First-principles data

Within r2SCAN, BaSrNb2O6 in P4/mmm is found to have a ΔEf of -3.1 eV atom⁻¹.
KAu2SbP2 in C2/c was studied in r2SCAN+rVV10, where its ΔEf equals -0.3 eV atom⁻¹.
Ag4V2O7 in R-3 was studied in r2SCAN+rVV10, where its ΔEf equals -1.3 eV atom⁻¹.
Within r2SCAN, Sr2Mn2AgAs3 in P3m1 is found to have a ΔEf of -0.9 eV atom⁻¹.
Within r2SCAN, WRe2 in P63/mmc (no spin) is found to have a ΔEf of 0.2 eV atom⁻¹.
NbTeCl in R3m was studied in r2SCAN+rVV10, where its ΔEf equals -1.0 eV atom⁻¹.
SrCuCoF7 in C2/c was studied in HSE06, where its ΔEf equals -2.7 eV atom⁻¹.
CaMgTe2 in P4/nmm was studied in r2SCAN+rVV10, where its ΔEf equals -1.4 eV atom⁻¹.